First-principles data

With DFT (LDA), we obtain for a two-dimensional structure of trigonal SrH2S2 (P-3m1) (1-layer) an ionization potential of 5.41 eV.

Calculations on cubic cupric sulfide (F-43m) with PET-OMAD-S (machine-learned potential) yield a longitudinal speed of sound in a polycrystal of 4.902 km/s, a transverse speed of sound in a polycrystal of 1.781 km/s and an elastic Debye temperature of 235.0 K.

With DFT (LDA), we obtain for trigonal MgAuP (P3m1) a density of states within about 0.4 eV of the Fermi level of 0.200 states/eV per atom.

Calculations on a neutral Y vacancy (VY) in trigonal InYAl2N4 (P3m1) (biaxially strained by +3% in the (0001) plane (ordered-cell indices), supercell of 32 atoms) with DFT-PBEsol yield a largest spin moment on one atom of 0.506 μB.

With DFT-PBEsol, we obtain for a neutral C interstitial (C(i)) in trigonal Zr10Si7 (P-31m) (supercell of 34 atoms, under silicon-rich conditions) a formation energy of -0.95 eV.

With DFT-PBEsol, we obtain for orthorhombic UMoC2(001) (Pnma) (t_film = 5.5 Å) a density of states within about 0.2 eV of the Fermi level of 1.195 states/eV per atom.

Calculations on orthorhombic ordered Cd0.6Hg0.4Te(100) (Imm2) (t_film = 4.6 Å) with hybrid DFT (HSE06) yield a calculated band gap of 2.38 eV.

With DFT (LDA), we obtain for a two-dimensional structure of hexagonal molybdenum(IV) telluride (P6_3mc) (2 ML) a cleavage energy of 0.22 J/m².

Calculations on monoclinic CdHgMg4S4Se2 (Pm) with DFT-PBEsol yield a formation energy of -1.04 eV per atom.

With DFT-PBEsol, we obtain for Sc substituting for U in UReB3 (P63/mmc) (1 in 12) (remark: doubtful) a density of states within about 0.4 eV of the Fermi level of 0.640 states/eV per atom.

With PBEsol+DMFT, we obtain for cubic K2ScRuO6 (Fm-3m) a largest lasting moment of a d shell in the paramagnet of 0.352 μB and a largest instantaneous moment of a d shell of 1.733 μB.

With DFT (LDA), we obtain for a neutral Te vacancy (next to 2 Hf and 1 Zr) in HfZrSe3Te (Pm) (24-atom cell, from the pure elements) (remark: doubtful: it includes the strain energy of another functional's geometry) a formation energy of 3.05 eV.